Calculated properties

crystal  system  theory  remark  result
amorphous Si90B10 oxynitride with 5% N  -  r2SCAN+rVV10  a learned potential made the glass  optical relative permittivity ε<sub>opt</sub> 2.23; static permittivity ε<sub>s</sub> 4.09
GeO<sub>2</sub> glass  Si at the Ge position, avg. over sites  r2SCAN  the same calculation in HSE06 failed its lab check; a learned potential made the glass  E(0/+1) - E<sub>VBM</sub> -0.09 eV; E(-2/0) - E<sub>VBM</sub> 4.19 eV
germanium-arsenic-selenium glass (14 at.% Ge, 22 at.% As and 64 at.% Se)  -  r2SCAN+rVV10  a learned potential made the glass  harmonic lattice specific heat C<sub>V</sub> at 500 K 0.316 J/g·K; harmonic lattice specific heat C<sub>V</sub> at 600 K 0.318 J/g·K
amorphous Ge23Se77  -  r2SCAN+rVV10  a learned potential made the glass; this method failed its lab check; its conductivities tend to be low  Allen-Feldman thermal conductivity at 600 K 0.143 W m-1 K-1
Si<sub>18.7</sub>Ba<sub>12.4</sub>Ti<sub>6.4</sub>O<sub>62.5</sub> glass  -  r2SCAN+rVV10  a learned potential made the glass  average Born effective charge of Ba 2.70 e; average Born effective charge of O -1.90 e; average Born effective charge of Si 3.24 e; average Born effective charge of Ti 3.93 e
TiO<sub>2</sub> glass  electrons trapped by the film itself, avg. over sites  r2SCAN  the same calculation in HSE06 failed its lab check; a learned potential made the glass  E(-1/0) - E<sub>VBM</sub> 2.89 eV; E(-2/-1) - E<sub>VBM</sub> 3.13 eV; E(-2/0) - E<sub>VBM</sub> 3.00 eV
Si<sub>29.8</sub>Al<sub>11</sub>O<sub>24.8</sub>N<sub>34.3</sub> glass  -  r2SCAN+rVV10  a learned potential made the glass  harmonic lattice specific heat C<sub>V</sub> at 100 K 0.190 J/g·K; harmonic lattice specific heat C<sub>V</sub> at 150 K 0.347 J/g·K; harmonic lattice specific heat C<sub>V</sub> at 200 K 0.490 J/g·K; harmonic lattice specific heat C<sub>V</sub> at 250 K 0.614 J/g·K; harmonic lattice specific heat C<sub>V</sub> at 300 K 0.717 J/g·K; harmonic lattice specific heat C<sub>V</sub> at 400 K 0.871 J/g·K
amorphous Al47Si40Sr13 oxynitride with 18% N  -  a learned potential  -  dens. 2.996 g/cm3; number density n 76.754 atoms/nm³; average cation CN 4.536